Q: What does the study of adsorption in HSE06+D4 (starting from r2SCAN's structures) give for the (31-1) face of N3Sc2Ti2 (C2/m, monoclinic)?
A: The adsorption energy of H by HSE06+D4 is -1.08 eV.

Q: What does the study of adsorption in HSE06+D4 (starting from r2SCAN's structures) give for the (110) face of AlGeRu2 (Fm-3m, cubic)?
A: The adsorption energy of H by HSE06+D4 is -0.74 eV, the adsorption energy of CO by HSE06+D4 is -2.35 eV and the adsorption energy of H less that of CO by HSE06+D4 is 1.61 eV.

Task: estimate the the study of adsorption in HSE06+D4 (starting from r2SCAN's structures) result for the (10-11) face of Au12La2Pd5 (R-3m, rhombohedral).
Answer: adsorption energy of H by HSE06+D4 -0.48 eV, adsorption energy of CO by HSE06+D4 -1.40 eV and adsorption energy of H less that of CO by HSE06+D4 0.93 eV

Q: What does the study of adsorption in HSE06+D4 (starting from r2SCAN+rVV10's structures) give for the (110) face of chalcopyrite cadmium tin arsenide (slab: large)?
A: The adsorption energy of H by HSE06+D4 is -0.03 eV.